crystal, symmetry, method, calculated band gap [eV]
Cd₆TeSe₅, "Cm, No. 8", hybrid DFT (HSE06), 1.19